Computed values

At the SCAN+rVV10 level, K6AsBi (P-6m2, #187) (+1% (10-10) biaxial strain) shows an energy relative to the unstrained cell of 0.589 meV/atom and a mean in-plane stress, positive in tension of 0.259 GPa. According to PET-MAD-S 1.6 (machine-learned potential), Pb3CdSe4 (P4/mmm) (-4.5% uniaxial strain along [110]) has an energy relative to the unstrained cell of 22.61 meV/atom and a uniaxial stress, positive in tension of -6.206 GPa. According to MACE-MPA-0 (machine-learned potential), monoclinic WO3 (P21/c) (+4.5% shear strain between [010] and [001]) has an energy relative to the unstrained cell of 4.492 meV/atom and a shear stress of 2.358 GPa. At the SevenNet-l3i5 (machine-learned potential) level, NaSbO3 (Cmcm, #63) (-1% [010] uniaxial strain) shows an energy relative to the unstrained cell of 0.880 meV/atom and a uniaxial stress, positive in tension of -2.388 GPa. According to MACE-MPA-0 (machine-learned potential), Mn2Co3Pt4Ni3 (P2/m, #10) (+1.5% (001) biaxial strain) has an energy relative to the unstrained cell of 3.923 meV/atom and a mean in-plane stress, positive in tension of 3.025 GPa. According to DFT-PBEsol, Ge2SiN4 (Fd-3m, #227) (-1.5% (001) biaxial strain) has an energy relative to the unstrained cell of 6.815 meV/atom and a mean in-plane stress, positive in tension of -7.738 GPa. At the DFT-r2SCAN level, X2-Sc2SiO5 (C2/c) (+0.75% biaxial strain in the (001) plane) shows an energy relative to the unstrained cell of 1.014 meV/atom and a mean in-plane stress, positive in tension of 1.957 GPa. According to CHGNet 0.3.0 (machine-learned potential), Ba3FeTa2O9 (P-3m1) (+1.5% biaxial strain in the (0001) plane) has an energy relative to the unstrained cell of 3.944 meV/atom and a mean in-plane stress, positive in tension of 2.898 GPa. According to PET-OMat-S (machine-learned potential), RuIrNi2Al4 (Pmm2, #25) (+0.75% (001) biaxial strain) has an energy relative to the unstrained cell of 1.534 meV/atom and a mean in-plane stress, positive in tension of 2.507 GPa. At the DFT-r2SCAN level, ZrGeSiN4 (Imma, #74) (-0.5% (001) biaxial strain) shows an energy relative to the unstrained cell of 0.826 meV/atom and a mean in-plane stress, positive in tension of -2.262 GPa. According to DFT-PBEsol, Tl2VSCl5 (I4mm) (+3% biaxial strain in the (001) plane) has an energy relative to the unstrained cell of 2.670 meV/atom and a mean in-plane stress, positive in tension of 0.578 GPa. At the PET-OMat-S (machine-learned potential) level, ZrNi4Sb (F-43m, #216) (+2.4% (001) biaxial strain) shows an energy relative to the unstrained cell of 5.596 meV/atom and a mean in-plane stress, positive in tension of 2.783 GPa.